First-principles data

| compound | symmetry | system | experimental value | functional | remark | result |
|---|---|---|---|---|---|---|
| trigonal ordered Mg$_{0.5}$Hg$_{0.5}$S | P3m1, #156 | - | - | DFT (r2SCAN) | - | E$_f$ -0.94 eV atom⁻¹ |
| ZrTi2O | Imma | - | - | DFT (PBEsol) | doubtful: the cells may differ in a second way, such as a distortion that only some of them made, so their differences needn't come from the stated change | DOS near E$_F$ (about ±0.4 eV) 0.611 states/eV per atom; G$_{VRH}$ 97.03 GPa; aggregate Young's modulus Y (VRH) 241.6 GPa; highest Γ-point phonon frequency of the simulation cell 572.3 cm-1; mixing energy relative to Zr$_3$O and Ti$_3$O in the R-3c structure -30.89 meV atom⁻¹ |
| monoclinic Mo$_2$S$_2$SeTe | Cm, #8 | biaxially strained by +2% in the (100) plane, cell otherwise fixed | - | rVV10 | - | theoretical bandgap energy 0.45 eV |
| InN | - | applied [1-100]–[11-20] shear of +1.8% | unstrained InN (wurtzite, P63mc): hole mobility 30 cm²/(V s) (300 K) | PBEsol on HSE06 bands+SOC | doubtful | μ$_p$ at 300 K (isotropic average) 80.83 cm2/V·s |